Computed values

Within DFT-PBE, VSeS (space group P$\bar{6}$m2, #187) is found to have an average DOS within approximately ±0.4 eV of the Fermi level of 0.451 states/eV per atom, a spin polarization near the Fermi level of -14.23 % and a maximum atom-resolved spin moment of 1.046 μB. Within PW91, VCr$_{3}$Si$_{4}$ (space group R3, #146) (biaxially strained by +2.4% in the (0001) plane, cell otherwise fixed) is found to have an average DOS within approximately ±0.2 eV of the Fermi level of 1.004 states/eV per atom, a ΔE vs. the undeformed cell of 18.49 meV/atom and an average in-plane normal stress (+ tensile, − compressive) of 9.723 GPa. W$_{4}$Mo$_{3}$N$_{7}$ (space group P$\bar{6}$m2, #187) ((11$\bar{2}$0)-plane biaxial strain: +1.2%) was studied in DFT-r2SCAN, where its average DOS within approximately ±0.4 eV of the Fermi level equals 0.552 states/eV per atom, its ΔE vs. the undeformed cell equals 6.833 meV/atom and its average in-plane normal stress (+ tensile, − compressive) equals 8.843 GPa. RbKH$_{4}$N$_{2}$ (space group Pm, #6) (uniaxial strain ∥ [100]: -1.5%) was studied in DFT (LDA), where its conduction-band effective mass equals 0.39 mₑ.